First-principles data

At the the Wannier-Mott model (on r2SCAN's masses and permittivity) level, CdZnOF2 (Cc) shows a Wannier-Mott exciton binding energy of 0.302 eV and an a_exc (Wannier-Mott) of 7.3 Å.
According to anisotropic Eliashberg theory in PBEsol, AlCu3Li2 (R-3m, #166) has a T_c (aniso. Eliashberg) of 0.0 K.
According to GW (G0W0 from r2SCAN), Sb2Se2Te (R3m, #160) has a calculated energy band gap of 0.32 eV.
At the DFT-r2SCAN level, TiRh (P4/mmm) shows an α_sol (flat surface) of 41 %, a −ε_1/ε_2 at 800 nm of 0.11, a reflectivity at 800 nm of 60 % and a daylight transmittance at a film thickness of 10 nm of 25 %.
At the DFT-HSE06 level, IRhTe (C2/m, #12) shows a calculated energy band gap of 1.02 eV.
According to r2SCAN+rVV10, tetragonal InTe (I4/mcm, #140) has a density of 6.28 g/cc, a signed distance to the hull of all other phases (positive above) of 67 meV per atom, an E_coh per atom of 2.95 eV per atom and a D(E_F) of 0.02 per eV per atom. In the lab, it shows a density of 6.29 g/cm³ (tetragonal).
At the DFT-r2SCAN level, Fe2Ge2Lu (I4/mmm, #139) shows a density of 8.89 g/cc, a signed distance to the hull of all other phases (positive above) of -21 meV per atom, an E_coh per atom of 4.70 eV per atom and a D(E_F) of 0.32 per eV per atom.
At the PBEsol, Reuss's bound at 300 K level, Ba2Cu3P4 (Ibam) shows a Reuss lower bound on the bulk modulus at T = 300 K from GGA-PBEsol of 73.6 GPa.